With RPBE//rev-vdW-DF2, we obtain for the reaction Ru(CH2CHCHCH2)(PhEt)* + O* → Ru(CH2CHCHCH)(PhEt)* + OH* on Ru(0001) precovered with 7.5 O per nm² (1.59 nm² cell, PhEt: ethylbenzene) (remark: the barrier may be far too high, as the path may not begin at the reactant's lowest pose; the clean surface's cell may differ in width) a change in apparent activation energy relative to the clean surface, both measured from the gas phase of 1.99 eV.